Computed values

Compound	Symmetry	Method	Result
Bi6Mn5Lu	C2/m, no. 12	r²SCAN	formation energy per atom -0.14 eV atom⁻¹
YScO3	R3c	PBEsol, harmonic	lowest Γ-point optical phonon frequency (PBEsol, negative if imaginary) 166 cm⁻¹; GGA-PBEsol frequency of the top Gamma-point phonon excluding the LO shift 640 cm⁻¹; lowest phonon frequency at cell-doubling q-points (PBEsol, negative if imaginary) 98 cm⁻¹; PBEsol minimum phonon frequency ω_min (negative if imaginary, otherwise set to 0) 0 cm⁻¹; ω_max (PBEsol phonons) 669 cm⁻¹; PBEsol mean phonon frequency ⟨ω⟩ 336 cm⁻¹